{"formula": "interstitial O near the interface of amorphous HfO2 on amorphous InGa3Zn2O8", "case": "3.1 Å into the amorphous HfO2 from interface 1, bonded to 1 Hf + 2 O at charge +2, bonded to 4 Hf at charge -2", "xc": "HSE06", "remark": "one site in one model; a metastable level; includes a wider rearrangement of the stack; the defect moves or rebonds away from this site; not converged with the cell's size; its depth differs with its charge; this method missed its lab check", "vertical trap level E_T − E_V(a-InGa3Zn2O8) for charge -1 → -2 [eV]": 3.51, "reorganization energy in the final charge state, q = -1 → -2 [eV]": 1.55, "vertical trap level E_T − E_V(a-InGa3Zn2O8) for charge -2 → -1 [eV]": 0.66, "reorganization energy in the final charge state, q = -2 → -1 [eV]": 1.29, "configuration coordinate displacement ΔQ for the -1/-2 transition [amu^½ Å]": 4.9}